CdZn4La6Si (space group Cmmm, orthorhombic)
functional: PET-MAD-S 1.6 (machine-learned potential)
shear modulus (Hill average): 11.82 GPa
Young's modulus (Hill average): 32.84 GPa
Poisson's ratio (Hill average): 0.389
longitudinal speed of sound in a polycrystal: 3.185 km/s
transverse speed of sound in a polycrystal: 1.358 km/s
elastic Debye temperature: 153.0 K

Mo2W2S5Te3 (space group P3m1, trigonal), ε_[11-20] = -0.8%, uniaxial
functional: BEEF-vdW
remark: doubtful: the gap is so narrow that the bands may be crossed or inverted
theoretical band gap: 0.10 eV

Na4WO5 (space group I4)
functional: SevenNet-l3i5 (machine-learned potential)
volume: 13.4 Å³ per atom

SnIn4Sc5 (space group P4/mmm, tetragonal)
functional: PET-OMAD-S (machine-learned potential)
lowest optical phonon at the zone centre (negative if imaginary): 43.21 cm⁻¹

In3AlSe4 (space group P1, triclinic), P1 atomic arrangement with 50% mixed pairs
functional: r2SCAN+D3(BJ)
energy of formation: -0.71 eV per atom

BaPAs (space group P21/m, monoclinic)
functional: PET-MAD-S 1.6 (machine-learned potential)
lowest optical phonon at the zone centre (negative if imaginary): 46.65 cm⁻¹

C4H12F4O2Se2Sn2 (space group P-1, triclinic)
functional: HSE06+D3
theoretical smallest direct gap: 5.109 eV

Al2Ni3Cr (space group Cmmm, orthorhombic), lattice fixed to that of CrRu3Al2
functional: GGA-PBEsol
net moment: 0.59 μB per atom

Ba4AsO6 (space group R-3c, rhombohedral)
functional: r2SCAN meta-GGA
density: 6.116 g/cm³
mean distance to the nearest neighbour: 2.296 Å
lattice constant a: 10.27 Å
lattice constant c: 12.84 Å
mean distance from the As site to its 6 nearest neighbours: 2.054 Å

AlIrZrBe (space group P42/mmc, tetragonal)
functional: r2SCAN-L
reflectance at 589 nm: 53.18 %
refractive index at 589 nm: 3.830
extinction coefficient at 589 nm: 3.064
refractive index at 193 nm: 1.616
extinction coefficient at 193 nm: 2.643

GaMn3 (space group P63/mmc, hexagonal)
functional: PBEsol+DMFT
remark: not the ground state
largest lasting moment of a d shell in the paramagnet: 1.471 μB
largest instantaneous moment of a d shell: 2.412 μB
mass enhancement of the quasiparticles: 3.360

GaAl2PAs2 (space group Imm2, orthorhombic)
functional: rev-vdW-DF2
hole mass (harmonic mean over directions): 0.239 m_e

In2IrBa (space group Cmcm, orthorhombic), at 3 GPa
functional: r2SCAN meta-GGA
density of states within about 0.2 eV of the Fermi level: 0.423 states/eV per atom

Ir8Te5S7 (space group P1, triclinic), -1.2% (001) biaxial strain
functional: HSE06 hybrid DFT
theoretical band gap: 0.59 eV

HfTi2VO8 (space group C222), +0.8% biaxial strain in the (100) plane
functional: r2SCAN meta-GGA
volume: 12.0 Å³ per atom

Sr2Ge3Se8 (space group C2/m, monoclinic), at 4 GPa
functional: HSEsol
theoretical smallest direct gap: 0.393 eV

Cd2SeTe (space group P3m1, trigonal)
functional: PET-MAD-S 1.6+D3(BJ) (machine-learned potential)
volume: 31.4 Å³ per atom

EuS2 (space group P21/c, monoclinic)
functional: GGA-PBEsol
volume: 20.4 Å³ per atom

Pb4Mn (space group Fmmm, orthorhombic), +2% (001) biaxial strain
functional: CHGNet 0.3.0 (machine-learned potential)
remark: not the ground state
energy relative to the unstrained cell: 2.480 meV/atom
mean in-plane stress, positive in tension: 0.573 GPa

YPt5As (space group P4/mmm)
functional: LAK
theoretical band gap: 0.00 eV

InCsI3 (space group R-3, rhombohedral), -1.5% (0001) biaxial strain
functional: GGA-PBEsol
strain normal to the (0001) plane: 1.839 %

Pb4CdS5 (space group I4/mmm, tetragonal), ε_[100] = +2%, uniaxial
functional: evGW@r2SCAN
theoretical band gap: 1.18 eV

Zn2CuMgSe4 (space group I-42m, tetragonal)
functional: AM05
density of states within about 0.2 eV of the Fermi level: 0.649 states/eV per atom

Mg2STe (space group I-42d, tetragonal)
functional: GW (G0W0 from r2SCAN)
theoretical band gap: 4.18 eV